Calculations on a bilayer with WSe₂ on top of GeI₂ with r2SCAN+rVV10 yield a binding energy of 13.1 meV/Å², a spacing of 3.65 Å and an interface dipole of 0.0418 eV.
With r2SCAN+rVV10, we obtain for a bilayer with Mg(OH)₂ on top of SnS a binding energy of 14.9 meV/Å², a spacing of 2.48 Å and an interface dipole of -0.304 eV.
With r2SCAN+rVV10, we obtain for a bilayer with MoSi₂N₄ on top of WSi₂N₄ a binding energy of 22.7 meV/Å², a spacing of 3.22 Å and an interface dipole of 0.000556 eV.
With r2SCAN+rVV10, we obtain for GeH on WSe2 a binding energy of 10.0 meV/Å², a spacing of 2.71 Å and an interface dipole of 0.00620 eV.
Calculations on a bilayer with Mo₀.₅W₀.₅Te₂ on top of In2Se3-tet with r2SCAN+rVV10 yield a binding energy of 14.5 meV/Å², a spacing of 3.67 Å and an interface dipole of -0.0401 eV.
With r2SCAN+rVV10, we obtain for a bilayer with Ca(OH)₂ on top of SnS₂ a binding energy of 11.6 meV/Å², a spacing of 2.33 Å and an interface dipole of -0.166 eV.
Calculations on a bilayer with MoSeS on top of MoS₂ with r2SCAN+rVV10 yield a binding energy of 17.6 meV/Å², a spacing of 3.39 Å and an interface dipole of 0.00611 eV.
With r2SCAN+rVV10, we obtain for a bilayer with ZrSSe on top of HfSe₂ a binding energy of 13.8 meV/Å², a spacing of 3.43 Å and an interface dipole of 0.0315 eV.
With r2SCAN+rVV10, we obtain for a bilayer with Bi₂Te₃ on top of Bi₂Se₃ a binding energy of 14.3 meV/Å², a spacing of 3.40 Å and an interface dipole of -0.147 eV.
Calculations on a bilayer with CdBr₂ on top of ZrSSe with r2SCAN+rVV10 yield a binding energy of 11.2 meV/Å², a spacing of 3.48 Å and an interface dipole of -0.0785 eV.
With r2SCAN+rVV10, we obtain for a bilayer with In2Se3-oct on top of SnSb₂Te₄ (remark: unreliable, as it has next to no gap) a binding energy of 14.3 meV/Å², a spacing of 3.52 Å and an interface dipole of 0.237 eV.
Calculations on CH on CdI2 with r2SCAN+rVV10 yield a binding energy of 10.9 meV/Å², a spacing of 2.97 Å and an interface dipole of -0.00117 eV.
With r2SCAN+rVV10, we obtain for PtO2 on Sb2Te3 a binding energy of 17.4 meV/Å² and a spacing of 3.00 Å.
With r2SCAN+rVV10, we obtain for a bilayer with PbI₂ on top of PtO₂ a binding energy of 11.5 meV/Å², a spacing of 3.17 Å and an interface dipole of -0.151 eV.
Calculations on a bilayer with MoTeSe on top of WTe₂ with r2SCAN+rVV10 yield a binding energy of 17.6 meV/Å², a spacing of 3.68 Å and an interface dipole of 0.126 eV.
Calculations on a bilayer with ZrSe₃ on top of GaS with r2SCAN+rVV10 yield a binding energy of 14.4 meV/Å², a spacing of 3.51 Å and an interface dipole of 0.0153 eV.